Formula; Symmetry; Case; Functional; Result
Ba2CdSb2; Cmc21; -; DFT-PBEsol; incompressibility 33 GPa
hexagonal Ir3Co; P-6m2; Fe substitutional on Ir (Fe_Ir) (next to 12 Ir), sublattice concentration 1/27; MACE-MPA-0 (machine-learned potential); substitutional energy -0.5 eV
monoclinic Sr2PdGe2; C2/m; -; DFT (r2SCAN); minimum atomic pair distance r_min 2.425 angstrom
tetragonal BaMgAgGe2; I-4m2; In substitutional on Ge (In_Ge), sublattice concentration 1/18; HSE12s; DOS within ~0.4 eV of EF 0.243 states/eV per atom